First-principles data

According to r2SCAN, B-doped Σ9 (221)[1-10] symmetric tilt grain boundary of fcc Cu (lowest-energy interstitial site, one solute atom per 0.77 nm²) (remark: this method missed its lab check) has an E_seg vs. interstitial solute in bulk Cu (E_seg < 0: segregation favored) of -1.36 eV.